Computed values

Q: What does DFT (r2SCAN) give for the (101) surface of SrCu2Si2 (I4/mmm)?
A: The surface energy is 1.14 J/m².

Q: What does DFT (r2SCAN) give for Al2 Mg3 Ni3 (P4/mmm, tetragonal)?
A: The volume is 14.7 Å³ per atom.

Task: estimate the DFT (r2SCAN) result for the (100) surface of B3 Co2 Ni1 Ta1 W2 (P21/c, monoclinic) (without spin polarization).
Answer: surface energy 3.30 J/m²

Q: What does HSE06+D3 give for Bi1 O4 Sc1 (P4/nbm, tetragonal)?
A: The calculated least direct gap is 2.51 eV and the density is 7.77 g/cm³.